{"compound": "ordered PbS0.4Se0.2Te0.4", "space_group": "I4mm", "system": "P = 6 GPa", "method": "GW (G0W0 from HSE06)", "remark": "doubtful", "calculated band gap [eV]": 0.26}
{"compound": "WTi2C2", "space_group": "P4/mbm", "method": "PET-MAD-S 1.6 (machine-learned potential)", "incompressibility [GPa]": 234}